{"formula": "O4 Pb1 Ti1", "sg": "I4₁md", "case": "neutral titanium vacancy, 24-atom simulation cell", "xc": "r2SCAN+rVV10", "remark": "doubtful: the cell's symmetry or starting geometry may have kept it from a lower structure", "net spin moment of the cell [μB]": 4}
{"formula": "Ba2CaS3", "sg": "P-3m1", "case": "As substituting for S (next to 3 Ba and 3 Ca), 1 in 12", "xc": "DFT (LDA)", "net spin moment of the cell [μB]": 1, "largest spin moment on one atom [μB]": 0.551}
{"formula": "Cs6 Fe2 O5", "sg": "Cm", "case": "substitutional barium on the cesium site (18-fold site), 1 out of 12", "xc": "PBEsol+U", "remark": "doubtful", "net spin moment of the cell [μB]": 0.388, "largest spin moment on one atom [μB]": 3.612}
{"formula": "Hf3 S5 Se3 Zr1", "sg": "P3m1", "case": "substitutional vanadium on the hafnium site (site 2 of 3), 1 out of 9", "xc": "r2SCAN+D3(BJ)-ATM", "remark": "doubtful: the moment doesn't fit the electron count, so bands are partly filled on this k-mesh", "net spin moment of the cell [μB]": 1.208, "largest spin moment on one atom [μB]": 1.361}